Computed values

additional Cl atom in a-Ru80P20, zero-point energy omitted, average of the model structures / RPBE on rescaled r2SCAN geometries (remark: not checked against measurements; for H in metallic glasses such barriers are mostly above the measured ones; a learned potential made the glass) / Ea for permeation from Cl2(g) per atom 4.28 eV
additional Br atom in a-Ru50Ta50, zero-point energy omitted, average of the model structures / PBEsol on rescaled r2SCAN geometries (remark: not checked against measurements; the chain of hops may not join up in DFT; for H in metallic glasses such barriers are mostly above the measured ones; a learned potential made the glass) / Ea for permeation from Br2(g) per atom 3.80 eV
additional Cl atom in a-Ta50N32O18, zero-point energy omitted, average of the model structures / RPBE on rescaled r2SCAN geometries (remark: not checked against measurements; a cell of the glass isn't fully settled; the settled glass's own saddles weren't calculated, which makes the barrier unsure; an unconverged hop may be higher; leaves out a cell with no converged saddle; for H in metallic glasses such barriers are mostly above the measured ones; a learned potential made the glass) / Ea for permeation from Cl2(g) per atom 3.24 eV